First-principles data

crystal  space group  method  volume [Å³/atom]
Zr₂PtNiGe₄  #6  GGA-PBEsol  17.0
MgNi3PdAg4  Imm2  EAM (force field)  15.6
MgBeC  #216  r²SCAN+D3(BJ)  9.8
PtCu₂  #164  MEAM (force field)  13.3